DFT results

Formula  Theory  Remark  Mean m_n* [m_0]  Optical dielectric constant  Density [g/cm³]
amorphous indium-lanthanum oxide with a cation ratio of In:La = 5:1  r2SCAN meta-GGA  a learned potential made the glass; not checked against measurements  0.262  4.47  6.82